Calculated properties

Cd4Pd6SnPb (C2/m); PBEsol; calculated band-gap energy 0.00 eV